| crystal | space group | case | method | N(E) within ~0.4 eV of E_F [states/eV per atom] |
|---|---|---|---|---|
| trigonal Pd6Ca2As3 | No. 157 | substitutional Sc impurity at the Ca site (ScCa), substitution level 1/6 | DFT-r2SCAN | 0.335 |